Calculated properties

TiNbCSi (R3m, rhombohedral) (under 10 GPa) was studied in SevenNet-l3i5 (machine-learned potential), where its volume equals 12.8 Å³ per atom.

Mn3NiAs8 (P2/m) was studied in PBE, where its volume equals 15.9 Å³ per atom.